Simulation summary

Task: estimate the RPBE on r2SCAN+rVV10 geometries result for one Cd atom on free-standing monolayer 1T-HfSe2 with two Se vacancies, one in each face and as close as they can be (remark: not checked against measurements; the empty opening is metastable).
Answer: trans-sheet penetration energy barrier measured from the as-landed position 1.47 eV and permeation barrier across the sheet, referenced to the lowest-energy site 1.49 eV

Task: estimate the HSE06+rVV10 on r2SCAN+rVV10 geometries result for one Sr atom on free-standing monolayer 1H-MoS$_2$ with O substituting both S atoms of one column (remark: not checked against measurements; may not be converged; assumes that the spin changes freely).
Answer: trans-sheet penetration energy barrier measured from the as-landed position 6.67 eV

Q: What does HSE06+rVV10 on r2SCAN+rVV10 geometries give for one Zr atom on free-standing monolayer 1T-HfSe2 with two Se vacancies, one in each face and as close as they can be (remark: not checked against measurements; the empty opening is metastable; assumes that the spin changes freely)?
A: The trans-sheet penetration energy barrier measured from the as-landed position is 1.24 eV and the permeation barrier across the sheet, referenced to the lowest-energy site is 1.29 eV.

Q: What does HSE06+rVV10 on r2SCAN+rVV10 geometries give for one Nb atom on suspended single-layer 1H-MoTe$_2$ with two vertically aligned Te vacancies, one per face (remark: not checked against measurements; leaving the opening costs more)?
A: The trans-sheet penetration energy barrier measured from the as-landed position is 0.94 eV.

Task: estimate the r2SCAN+rVV10 result for one Sc atom on free-standing graphene with a divacancy rebuilt as three pentagons and three heptagons (remark: not checked against measurements).
Answer: trans-sheet penetration energy barrier measured from the as-landed position 5.09 eV

Task: estimate the RPBE on r2SCAN+rVV10 geometries result for one Sn atom on free-standing monolayer 1H-MoTe2 with one Mo vacancy (remark: not checked against measurements; a trap on the path costs more to leave; leaving the opening costs more).
Answer: trans-sheet penetration energy barrier measured from the as-landed position 0.76 eV

Q: What does r2SCAN+rVV10 give for isolated Zn atom on free-standing monolayer octahedral (1T) PtSe$_2$ with one Pt site vacant (remark: not checked against measurements; may not be converged; a trap on the path costs more to leave; from below, a trap on the path costs more to leave; the highest hop lies on one face, not in the crossing; leaving the opening costs more; this method shows no barrier at that structure)?
A: The through-sheet diffusion barrier from above, starting at the landing site is -0.06 eV.

Task: estimate the HSE06-D3(BJ) on r2SCAN+rVV10 geometries result for an individual Br atom on a defect-free, free-standing trigonal prismatic (1H) WSe$_2$ monolayer (remark: r2SCAN+rVV10 missed the one such barrier measured; bonds of the sheet break open; new bonds form within the sheet; the atom probably desorbs more easily than it passes; partly strain, at r2SCAN+rVV10's lattice constant).
Answer: energy barrier from its landing spot through the sheet to the opposite side 7.41 eV